First-principles data

Within r²SCAN, an O atom (bonded to 2 Ga and 1 Zn; 2.92 Å from the defect) at an O vacancy (charge +2; the missing O was bonded to 1 In, 1 Ga and 2 Zn; nearest metals Zn at 2.2 Å, Zn at 2.4 Å, Ga at 2.5 Å, In at 2.6 Å and Ga at 3.5 Å) in amorphous InGaZnO4 (remark: such values missed their lab check; a learned potential made the glass) is found to have a quadrupole coupling C_Q of ¹⁷O of 5.73 MHz and a field-gradient asymmetry η of 0.55.